r2SCAN+rVV10 with HSE06 band edges predicts that P on N's site in C6H3N2SBr [P-1] (site 2i at 0.36 0.05 0.69, in equilibrium with the phases into which the crystal would decompose) has a defect formation energy of the +1 charge state for EF at the valence band edge of 2.11 eV and a defect formation energy of the 0 charge state for EF at the valence band edge of 1.83 eV.
DFT-r2SCAN gives the Ca4PdO6 (10-11) surface [No. 167] (terminated by O over 2 Ca and, on the other side, terminated by Ca over O) an averaged surface energy E_surf of 1.31 J/m^2, an energy of filled surface states above the top of the valence band of 0.42 eV, a depth of empty surface states below the conduction band minimum of 0.83 eV and an average isotropic surface stress (positive = tensile) of 0.7 N/m.
DD-RSH-CAM predicts that a Ta_i center in cubic ZnTe has a trap level Et − Ev (2+/+) of 1.66 eV, a trap depth Ec − Et (2+/+) of 1.14 eV, a trap level Et − Ev (+/0) of 2.20 eV, a donor ionization energy (+/0) of 0.60 eV, an acceptor ionization energy (0/−) of 2.68 eV and a trap depth Ec − Et (0/−) of 0.13 eV.
r2SCAN+rVV10 predicts that the TaNiS5 (041) surface [No. 63] (terminated by S over half a plane of Ni and S) has a vertical relaxation of surface sulfur (negative towards the centre of the slab) of -0.04 Å.
DFT-r2SCAN gives the Ti_Al–C_N pair in wurtzite AlN (remark: C_N–Ti_Al(+4) may not be converged) an E_bind (C_N^3+ + Ti_Al^+ ⇌ (C_N-Ti_Al)^4+, isolated defects minus complex) of -0.86 eV.
DFT-HSE06 predicts that Ge on Zr's site next to Ta on Zr's site in monoclinic ZrO2 [P21/c] has a metastable trap level Et − Ev (+/0) of 3.84 eV, a metastable donor ionization energy (+/0) of 1.36 eV, a metastable acceptor ionization energy (0/−) of 3.32 eV and a metastable trap depth Ec − Et (0/−) of 1.89 eV.
DFT-r2SCAN predicts that the Vac_W–Nb_W pair in tungstenite (WS2) [No. 194] (remark: Nb_W–v_W(-3) may not be converged) has a trap level Et − Ev (2−/3−) of 1.05 eV.
r2SCAN+rVV10 gives a disordered solid solution of ZrSe1.5S1.5 [No. 11] a mean atomic volume of 22.6 Å3/atom.
DFT-r2SCAN predicts that the BaLu2O4 (311) surface [No. 227] (terminated by half a plane of Lu over 2 O) has a surface energy per unit area of 1.05 J/m^2.
r2SCAN with HSE06 band edges gives a C_O center in Mg2Pt3O8 [No. 12] (Wyckoff site 4i, x = 0.1, y = 0, z = 0.36) (remark: further charges may be stable) an acceptor ionization energy (0/−) of 2.03 eV and a trap depth Ec − Et (0/−) of 1.01 eV.
DFT-r2SCAN predicts that the beta-MgSO4 (110) surface (terminated by O over O, from the bulk band edges) has an IP of 8.64 eV.
DFT-r2SCAN predicts that the (100) surface of TaSiAs [P4/nmm] (ending in half a plane of TaSiAs over TaSiAs) has a surface energy per unit area of 2.08 J/m^2.
r2SCAN with HSE06 band edges gives Co on Zr's site in CaY2ZrO6 [R3] (remark: further charges may be stable) a number of unpaired electrons in the +2 charge state of 3, a number of unpaired electrons in the +1 charge state of 2, a number of unpaired electrons in the 0 charge state of 1, a number of unpaired electrons in the -2 charge state of 3 and a number of unpaired electrons in the -3 charge state of 2.
DFT-HSE06 gives the Zn_Si–Te_Si pair in diamond cubic Si (remark: shallow levels aren't counted) a q_max (most positive stable charge) of 1 e and a minimum stable defect charge q of 0 e.
DFT-r2SCAN predicts that the (001) surface of Ti3P-type La3Ge [P42/n] (ending in 2 La over La, La, LaGe, LaGe, La, La, 2 La and Ge) has a work function φ of 2.69 eV.
PBE0 predicts that the N_i–N_i pair in monoclinic HfO2 (remark: N_i–N_i(+6) may not be converged; N_i can rearrange into a lower defect) has an E_bind (N_i^3+ + N_i^3+ ⇌ (N_i-N_i)^6+, isolated defects minus complex) of -1.22 eV.